In4AlAs3Sb2 in P1, lead replacing indium (site 2 of 4), 1 in 12
functional: SCAN+rVV10
remark: doubtful: it includes the strain energy of another functional's geometry
energy of substitution: 1.05 eV

ScTaO4 in Pmn21
functional: HISS+SOC
calculated minimum vertical band gap: 6.786 eV

V2MoPd intermetallic in P4/mmm, (110) facet, 8.7 Å film
functional: r2SCAN+SOC
near-Fermi-level density of states (DOS, window half-width ≈ 0.2 eV): 0.878 states/eV per atom

Ta2Co intermetallic in I4/mcm, hafnium replacing tantalum, 1 in 16
functional: r2SCAN+SOC
near-Fermi-level density of states (DOS, window half-width ≈ 0.4 eV): 0.876 states/eV per atom

tantalum molybdenum chromium carbide Ta2Mo3CrC6 in P3m1, neutral vacancy on the molybdenum sublattice (site 2 of 3), 48-atom cell
functional: PBEsol
near-Fermi-level density of states (DOS, window half-width ≈ 0.4 eV): 0.465 states/eV per atom

TiRhCoSn intermetallic in F-43m, (110) facet, 8.7 Å film
functional: rVV10
remark: not the ground state
near-Fermi-level density of states (DOS, window half-width ≈ 0.2 eV): 0.776 states/eV per atom
spin polarisation in the vicinity of the Fermi level: 2.25 %
largest local magnetic moment (spin contribution): 0.772 μB

SiSSe in Cmmm, tin replacing silicon, 1 in 8
functional: r2SCAN+D3(BJ)
unit cell dimension a: 8.504 Å
lattice parameter b: 10.11 Å
cell parameter along the c axis: 3.552 Å
avg. dopant–NN distance (4 neighbors): 2.464 Å
atomic volume change ΔΩ/Ω0: 2.812 %

CdHgGeSiP4 in I-4
functional: r2SCAN
calculated VBM–CBM gap: 1.24 eV